Formula & Space group & Theory & Direct-transition absorption onset at α = 1 × 10⁴ cm⁻¹ [eV] & Computed E_onset − Eg [eV] & Direct-transition absorption onset at α = 10 × 10⁴ cm⁻¹ [eV] & Direct-transition absorption coefficient α(589 nm) [per μm] & Ideal PCE at 0.5 μm absorber thickness (direct transitions only) [%] \\
\hline
trigonal SrSiTeO6 & No. 163 & r2SCAN shifted to the HSE06 gap & 5.77 & 0.33 & 6.13 & 0.00 & 0.0 \\
hexagonal Y(NH3)5(BH4)3 & No. 173 & r2SCAN+rVV10 shifted to the HSE06 gap & 6.62 & 0.18 & 6.89 & 0.00 & 0.0 \\